crystal; symmetry; case; functional; result
H8TiN2F6; P-3m1; at 1 GPa; DD-r2SCANH; theoretical band gap 10.3 eV
SrAu2Ga2; P4/nmm; at 3 gigapascals; PET-OMat-S (machine-learned potential); volume 21 Å^3/atom